Simulation summary

Ba$_{2}$NbO$_{6}$Ti (P4/mmm, No. 123); DFT-r2SCAN (remark: doubtful: it includes the strain energy of another functional's geometry); formation energy per atom: -3.23 eV atom⁻¹
Ge$_{3}$Ta$_{5}$ (I4/mcm, No. 140), (001) biaxial strain, ε$_{∥}$ = +1%, ε$_{⊥}$ = 0; PET-OMAD-S (machine-learned potential); E$_{strained}$ − E$_{unstrained}$: 4.703 meV/atom; avg. in-plane stress (+ = tension): 4.521 GPa
Ni$_{3}$O$_{7}$Sr$_{2}$Y (Pmm2, No. 25); PBE+U; unit-cell parameter a: 3.764 Å; unit-cell parameter b: 3.946 Å; c lattice constant: 11.32 Å
IrMoO5 (Amm2), +2.4% biaxial strain in the (001) plane; DFT-r2SCAN; distance from Ir to its farthest first-shell neighbor: 2.049 Å; strain along the (001) plane normal: -0.890 %
O$_{5}$SbTa (Pmma, No. 51); PET-MAD-S 1.6 (machine-learned potential); cell volume per atom: 13.7 Å³ per atom
Li2TaNbO6 (R-3); PBE+U; directionally averaged hole effective mass (harmonic mean): 1.729 m_e
YAlO3 (I4/mcm); r2SCAN+rVV10; calculated E$_{g}$ (direct): 4.218 eV
Co$_{4}$Rh (R$\bar{3}$m, No. 166); PET-OMat-S (machine-learned potential); cell volume per atom: 11.7 Å³ per atom